{"compound": "CuAgN2C2O2", "space_group": "C2/m", "method": "r²SCAN+D3(BJ)", "remark": "doubtful: the cell and its end members may not have kept one structure", "ΔH_mix relative to AgNCO (Cmcm) and CuNCO (Cmcm) [meV/atom]": -8.845}